Simulation summary

crystal	symmetry	method	result
NaTaO3 (sodium tantalate)	Imma, No. 74	r2SCAN+rVV10	CBM effective mass 0.52 m_0
Ba2N (dibarium nitride)	R-3m, No. 166	r2SCAN+rVV10, for the best-conducting or the mean polarisation	photon energy at which the interband ε_2 reaches 1 for the best-conducting or the mean polarization 0.32 eV
LiDySiO4	Pnma	r2SCAN, of the electrons alone	refr. index 1.737; n_max − n_min 0.042
RbCd4Sb3	P4/mmm, No. 123	r2SCAN+rVV10	heat of formation -0.2 eV per atom